At the DFT (LDA) level, MgO6SiY2 (space group R-3) shows an electron band mass of 1.27 m₀.
According to DFT (LDA), Ag2BeSe4Si (space group I-4) has an electron band mass of 0.13 m₀.
According to DFT-r2SCAN, Ba3CaTe4 (space group Cmmm) (remark: doubtful) has an electron band mass of 0.39 m₀.
At the optB88-vdW level, Al2O11Si2Sn2 (space group P-1) shows an electron band mass of 0.60 m₀.
At the DFT-HSE06 level, BaSn2SrTe4 (space group P2/m) shows an electron band mass of 0.22 m₀.
At the DFT-PBEsol level, GeMgSe4Zn (space group I-4) shows an electron band mass of 0.22 m₀.
According to DFT-r2SCAN, Al3B2P3As2 (space group R3m) (remark: doubtful) has an electron band mass of 0.27 m₀.
According to DFT-HSE06, Ag2HgSiS2Te2 (space group Fmm2) (remark: doubtful) has an electron band mass of 0.16 m₀.
At the DFT (LDA) level, Sr3As2 (space group P-3m1) shows an electron band mass of 0.39 m₀.
At the DFT-PBEsol level, Ti2Ni2GeSi (space group R3m) shows an electron band mass of 0.88 m₀.
According to HSE06+D3(BJ), AsGaGeS (space group P3m1) (remark: doubtful) has an electron band mass of 0.17 m₀.
According to LAK, Ba3BeN2S (space group P4/mmm) (remark: doubtful) has an electron band mass of 0.49 m₀.
According to TASK, O3SiZn (space group R3c) has an electron band mass of 0.37 m₀.
At the DFT-r2SCAN level, GaHI (space group Immm) (remark: doubtful) shows an electron band mass of 0.35 m₀.
At the DFT-r2SCAN level, Cd2Mg2S3Se (space group Pmm2) shows an electron band mass of 0.21 m₀.
According to DFT-PBEsol, Cs3F2H (space group P-3m1) has an electron band mass of 0.48 m₀.
At the rev-vdW-DF2 level, AuI2Rb3 (space group I4/mmm) shows an electron band mass of 0.58 m₀.
According to HLE17, Cu2InPSe4 (space group I-42m) has an electron band mass of 0.42 m₀.
At the DFT-r2SCAN level, Cu2HgSiSeS3 (space group Cm) shows an electron band mass of 0.15 m₀.
At the DFT-r2SCAN level, Ba2CuLiO4 (space group P4/mmm) (remark: doubtful) shows an electron band mass of 1.36 m₀.
At the DFT-PBEsol level, CaGa2Se2Te2 (space group Cccm) shows an electron band mass of 0.31 m₀.
At the r2SCAN+D4 level, Be2MgSe3 (space group Cc) shows an electron band mass of 0.38 m₀.
At the DFT-PBEsol level, AsBMg3O3 (space group P6_3/mmc) shows an electron band mass of 0.10 m₀.
According to DFT-r2SCAN, MgZn3Se2Te2 (space group P3m1) has an electron band mass of 0.15 m₀.